Simulation summary

Q: What does PBE0-D3(BJ)/SMD//B3LYP-D4 give for the breaking of the Ge-H bond by aqueous OH⁻ in germanium modeled as the cluster Ge(GeH3)(OH)2-H (3 additional explicit water molecules, 1 M etchant, associative mechanism) (remark: this method missed its lab check; ωB97M-V's barriers for Ge and SiGe are far above those from measured etch rates)?
A: The ΔG‡ at 25 °C (maximum rise in G from the reactants or any prior minimum) is 94.0 kJ/mol and the base-10 logarithm of the per-bond Eyring rate in s⁻¹ at 25 °C and an etchant concentration of 1 mol L⁻¹ is -3.7.

Task: estimate the rev-vdW-DF2 result for dissociation of adsorbed C2H2 into 2 adsorbed CH on the Al-terminated Al3Ti(110) surface (remark: this method missed its lab check).
Answer: transition-state energy relative to the adsorbed reactant 0.77 eV and apparent activation energy relative to the gas-phase reactant -1.51 eV

Q: What does ωB97M-V/C-PCM//B3LYP-D4 give for the aqueous oxidation of the Ge-H bond of GeH(GeH3)2-H (a cluster model of germanium) by HO2⁻ (4 further explicit waters, etchant at 1 mol/L, one-step oxidation) (remark: this method missed its lab check)?
A: The free energy of the pre-reaction complex with respect to the isolated reactants at 25 °C is 25.7 kJ/mol and the product-complex free energy at 25 °C, referenced to the free reactants is -336.4 kJ/mol.

Task: estimate the HSE06 result for N on O's site in amorphous In-Ga-Zn oxide (In:Ga:Zn = 2:1:1) (at an O site originally bonded to Ga at 1.79 Å, Zn at 1.93 Å, In at 2.08 Å, Fermi level at the conduction band minimum, against ½N2 and ½O2) (remark: a learned potential made the glass; not checked against measurements, and a related check on crystals missed; a single hole may be bound too weakly; one site in one model).
Answer: formation energy in charge state 0 4.67 eV

Q: What does B2GP-PLYP-D3(BJ)//ωB97X-D3(BJ) give for gaseous GaF3(OMe2) (name: (dimethyl ether)trifluorogallium) (remark: not checked against measurements)?
A: The ionization energy without geometry relaxation is 12.41 eV, the adiabatic ionization energy (AIE) with the cation as a loose complex of fragments is 10.82 eV, the AEA (anion consists of loosely bound fragments) is 0.74 eV and the VDE of the anionic complex of weakly interacting fragments is 3.49 eV.

Task: estimate the r²SCAN+rVV10 result for the etch step *La + *OH + HBr(g) → *La-Br + H2O(g) (HBr turning OH into H2O) on hydroxylated hexagonal La2O3(0001), with 10.0 OH per nm² (1.20 nm² surface cell) (remark: the surface has many forms, and lower ones may exist; the surface is metastable, as it has a lower form).
Answer: La-Br distance of the newly formed bond in the product 3.35 angstrom

Q: What does HSE06 on r²SCAN geometries give for InGaZnO4 (space group R3m) doped with 3.1×10²¹ cm⁻³ H on 6.25% of the O sites (crystal with Ga and Zn in separate layers, periodic array of neutral dopants, site beside 1 Ga and 3 Zn, at the undoped r2SCAN lattice, no spin-orbit coupling) (remark: not checked against measurements)?
A: The Fermi velocity relative to that of the undoped band, corrected for supercell zone folding is 0.84, the fraction of spectral weight remaining in the unfolded band at the Fermi surface (FS) is 74 %, the site-projected band weight on H (Fermi surface) is 1.2 % and the contribution of the replaced host atom to the band at the Fermi surface before doping is 2.5 %.

Task: estimate the PBE0-D3(BJ)//ωB97X-D3(BJ) result for the removal of one oxygen atom from an isolated RuOCl4 molecule to leave RuCl4 (remark: not checked against measurements; a ground state's spin is unsure).
Answer: bond cleavage energy at 0 K 3.08 eV

Q: What does ωB97X-D3(BJ) give for gaseous RhCl(PF3)2 (name: chlorobis(trifluorophosphine)rhodium)?
A: The Rh–Cl separation is 2.257 angstrom, the shortest Rh–P bond length (central atom to ligand) is 2.080 angstrom, the longest centre–ligand distance r_max(Rh–P) is 2.143 angstrom, the min ∠Cl-Rh-P is 92 degrees, the largest Cl–Rh–P bond angle is 175 degrees and the ∠P–Rh–P is 92 degrees.

In the lab, ZnO (P63mc) shows a defect level above the valence band of 164 meV, or 0.164 eV (for As, As-related acceptor, deeper of two, photoluminescence).
Task: estimate the HSE06 result for an As atom occupying an O lattice site (As_O) in ZnO (zinc oxide) (most stable configuration of each charge state) (remark: not checked against measurements).
Answer: transition level ε(0/-) measured from the VBM 2.00 eV, shift per unit pressure of the (0/-1) defect level measured from the valence band edge, ET − EV -1 meV/GPa and pressure coefficient of the depth of the (0/-1) charge transition level below the conduction band edge 17 meV/GPa

Task: estimate the ωB97X-D3(BJ) result for the association complex formed by Nb(CH3)3Cl2 and SiH2Cl2 in the gas phase before they exchange ligands to yield Nb(CH3)2Cl3 and SiH2ClCH3 (2S+1 = 1).
Answer: Nb–C distance (bond broken in the reaction) 2.13 angstrom, MBO(Nb–C) for the bond broken during the reaction 1.14, Si–Cl distance (bond broken in the reaction) 2.05 angstrom, MBO(Si–Cl) for the bond broken during the reaction 1.12, Nb-Cl bond distance (bond that forms during the reaction) 3.82 angstrom and Nb–Cl Mayer BO (bond made in the reaction) 0.04

Q: What does HISS + one-dimensional multiphonon theory with HSE06 coupling give for the vacancy-In pair (V_O–In_Hf) in monoclinic hafnium oxide [P21/c] (3-fold Hf-coordinated O site, mean distance 2.08 Å, total magnetic moment 0 μB for q = +1 and 1 μB for q = 0) (remark: one charge is never the lowest (negative U); near or past the s-wave limit, so it only shows fast capture; such values missed their lab check badly, and real capture can be far faster)?
A: The direct non-radiative multiphonon capture cross-section for electrons at 300 K, defect initially in charge state +1 is 1e-14 cm².